When Ag2HgGeSeTe3 (Aem2) (Cm order with 42% unlike pairs) is calculated with PET-OMat-S (machine-learned potential), the average volume per atom is 32 Å^3/atom.

We ran PBEsol on Rh6CuNiAl4 (I4/mmm, No. 139) (under biaxial strain of +2.4% in the (001) plane) and found that its ε⊥ (normal to the (001) plane) is -2.305 %.

When Ca2MgMoO6 (C2/m, No. 12) is calculated with HSE06, the strong-absorption edge at α = 10 × 10⁴ cm⁻¹ is 4.197 eV, the reflectance R at λ = 589 nm is 14.38 %, the optical constant n at 589 nm is 2.222, the k at 589 nm is 0.000, the optical constant n at 193 nm is 1.667 and the k at 193 nm is 0.728.

We ran r2SCAN on Al4B3P7 (Imm2, No. 44) (at the lattice parameters of Al4B3As7) and found that its S-wave velocity of the polycrystalline material is 5.353 km/s and its Debye temperature (elastic) is 657.7 K.

When SrPtIn6 (P4/mmm, No. 123) is calculated with PBEsol, the calculated energy band gap is 0.0 eV.

When Cu2NF (I41/amd) is calculated with EV93, the D(E) averaged from about 0.2 eV below to about 0.2 eV above EF is 0.827 states/eV per atom.

We ran PBEsol on FeRh4AuGa2 (P4/mmm, No. 123) (under biaxial strain of -1.5% in the (001) plane) and found that its ε⊥ (normal to the (001) plane) is 2.441 %.

When HfTa5C3Ge3 (P3m1, No. 156) is calculated with PBEsol, the D(E) averaged from about 0.4 eV below to about 0.4 eV above EF is 0.576 states/eV per atom.